Calculated properties

I₆LiNaRe (space group P312, No. 149) by DFT-PBEsol (remark: not the ground state) → mean electron mass 0.86 electron masses